Calculated properties

melt-quenched amorphous InGaZnO4 (quench rate 270 K/ps), nearest metal to an H on metal at an O vacancy holding one H (charge +1) by HSE06 ΔSCF on r2SCAN geometries (remark: not checked against measurements; a learned potential made the glass; without the cell's charged background, about 0.2 eV higher per unit of positive charge; some sites include a lasting rearrangement of the glass) → core-level Zn 2p binding-energy shift (relative to its element's mean in the defect-free film, lowest of 8 sites where that is Zn) -0.17 eV, core-level Zn 2p binding-energy shift (relative to its element's mean in the defect-free film, highest of 8 sites where that is Zn) 0.91 eV